{"formula": "Na2O (110) on a ZnSe (110) substrate", "xc": "r2SCAN+rVV10", "W_sep [J m⁻²]": 1.36, "shortest interatomic distance across the interface [angstrom]": 1.97, "interfacial dipole shift [eV]": -3.25}
{"formula": "AuZn (110) on a Ba2ZnAs2 (010) substrate", "xc": "r2SCAN+rVV10", "remark": "this method failed a lab check: work of separation", "W_sep [J m⁻²]": 1.34}
{"formula": "TiSe (10-10) on a MoSi2 (001) substrate", "xc": "r2SCAN+rVV10", "W_sep [J m⁻²]": 1.61, "shortest interatomic distance across the interface [angstrom]": 2.31, "work function difference (TiSe minus MoSi2) [eV]": -0.641}
{"formula": "Al (111) on a MoP (0001) substrate, coincidence cell 4", "xc": "r2SCAN+rVV10", "W_sep [J m⁻²]": 4.28, "shortest interatomic distance across the interface [angstrom]": 2.51, "work function difference (Al minus MoP) [eV]": -0.0880}
{"formula": "TaNi2 (001) on a TiN (100) substrate", "xc": "r2SCAN+rVV10", "W_sep [J m⁻²]": 3.39, "shortest interatomic distance across the interface [angstrom]": 1.90, "work function difference (TaNi2 minus TiN) [eV]": 2.26}
{"formula": "V2GaC (0001) on an YPd3 (111) substrate", "xc": "r2SCAN+rVV10", "W_sep [J m⁻²]": 4.23, "shortest interatomic distance across the interface [angstrom]": 2.69, "work function difference (V2GaC minus YPd3) [eV]": 0.749}
{"formula": "Pm-3m FeCo(110) on F-43m ZnSe(110)", "xc": "r2SCAN+rVV10", "remark": "this method failed a lab check: work of separation", "W_sep [J m⁻²]": 1.77}
{"formula": "Pt (110) on a ZrTe3 (10-1) substrate, coincidence cell 4", "xc": "r2SCAN+rVV10", "W_sep [J m⁻²]": 2.38, "shortest interatomic distance across the interface [angstrom]": 2.51, "work function difference (Pt minus ZrTe3) [eV]": 0.826}
{"formula": "RuP2 (101) on a FeAs2 (101) substrate", "xc": "r2SCAN+rVV10", "W_sep [J m⁻²]": 2.72, "shortest interatomic distance across the interface [angstrom]": 2.29, "interfacial dipole shift [eV]": 0.205}
{"formula": "C2/c SrSiO3(10-1) on Fm-3m RbBr(100)", "xc": "r2SCAN+rVV10", "W_sep [J m⁻²]": 0.582, "shortest interatomic distance across the interface [angstrom]": 2.65, "interfacial dipole shift [eV]": 1.33}
{"formula": "Ag (111) in contact with lithium niobate-structured LiNbO3 (11−20)", "xc": "r2SCAN+rVV10", "remark": "this method failed a lab check: a work of adhesion's change between two substrates", "W_sep [J m⁻²]": 0.620, "adhesion energy W_ad (capped at twice the metal's surface energy) [J m⁻²]": 0.620, "Young's contact angle [°]": 120}
{"formula": "TaSb2 (001) on a Ti (0001) substrate, coincidence cell 4", "xc": "r2SCAN+rVV10", "W_sep [J m⁻²]": 3.92, "shortest interatomic distance across the interface [angstrom]": 2.60, "work function difference (TaSb2 minus Ti) [eV]": -0.860}